Calculated properties

crystal & space group & case & theory & remark & e²Qq/h (⁵⁵Mn) [MHz] \\
\hline
4H-SiC & P63mc & Mn on Si's site, 4H polytype, charge -2, spin 5/2, on the hexagonal site of Si, about C3v symmetry, nucleus: Mn with 4 C at 2.06 to 2.07 Å, part of the defect and with the most spin & PBEsol on HSE06 geometries & not checked against measurements & 2.96 \\
monoclinic HfO2 & P21/c, #14 & Mn-on-Hf substitution (Mn_Hf), charge +1, spin 2, about C1 symmetry, nucleus: Mn with 6 O at 1.84 to 2.07 Å, part of the defect and with the most spin & r2SCAN on HSE06 geometries & not checked against measurements; the ground state is unsure & 11.4 \\
c-Si & - & substitutional Mn atom (Mn_Si), charge +1, spin 1, about Td symmetry, nucleus: Mn with 4 Si at 2.48 to 2.49 Å, part of the defect and with the most spin & HSE06 hybrid DFT & not checked against measurements; may be spin-contaminated & 0.00 \\